[HSE06 ΔSCF on r2SCAN+rVV10 geometries] bare (100)-oriented silicon surface with asymmetric dimers in a primitive (2×2) pattern, C atom (in C5H5; bonded to H and 2 C; C-C 1.36 to 1.47 Å; one of 2 alike) of the adsorbed product of the step MgCp2 → Mg(C5H5)* + C5H5*, 0.85 nm⁻² coverage (remark: not checked against measurements; the product may have lower forms; less sure, as electrons probably drifted into a level that the hole pulls down): C 1s BE shift from Cp2Mg vapor (reference atom: C bonded to H, 2 C and Mg) = -0.29 eV
[r2SCAN ΔSCF] reduced-density amorphous InGaZnO4 (ρ = 4.75 g cm⁻³), metal with a share of the trapped electrons at an O vacancy holding one H (charge -1; with two electrons trapped on metals) (remark: not checked against measurements; a learned potential made the glass; without the cell's charged background, about 0.2 eV higher per unit of positive charge; most sites may ionize in a larger cell; some sites aren't minima in HSE06; some sites include a lasting rearrangement of the glass; most sites are probably less stable than at charge +1): In 3d core-level shift (CLS) averaged over the 3 sites with 5 O as bonded neighbours and referenced to the mean In binding energy in the defect-free film = -0.44 eV